{"formula": "InBP₂", "sg": "P3m1", "case": "(112̄0) facet, 7.2 Å thin film", "xc": "GGA-PBEsol", "ionization energy [eV]": 4.8}
{"formula": "scandium gallium nitride (ScGaN₂)", "sg": "P3m1", "case": "(112̄0) facet, 8.5 Å thin film", "xc": "HSE", "ionization energy [eV]": 5.0}
{"formula": "Sb₂OS₂", "case": "two-dimensional crystal", "xc": "SCAN", "ionization energy [eV]": 5.6}
{"formula": "NbCoPb intermetallic", "sg": "F4̄3m", "case": "(110) facet, 10.6 Å thin film", "xc": "GGA-PBEsol", "ionization energy [eV]": 4.3}
{"formula": "AlIn₂AsSb₂", "sg": "P3m1", "case": "(112̄0) facet, 4.4 Å thin film", "xc": "GGA-PBEsol", "ionization energy [eV]": 5.1}
{"formula": "ZrGeO₄", "sg": "I4₁/a", "case": "(001) facet, 5.3 Å thin film", "xc": "GGA-PBEsol", "ionization energy [eV]": 7.4}
{"formula": "tin silicide (SnSi₃)", "sg": "R3m", "case": "(112̄0) facet, 12.2 Å layer with hydrogen surface passivation", "xc": "LDA", "ionization energy [eV]": 4.7}
{"formula": "BiSbTe₃", "sg": "P2/m", "case": "two-dimensional crystal, 3-layer slab", "xc": "PBE+D3(BJ)", "ionization energy [eV]": 4.7}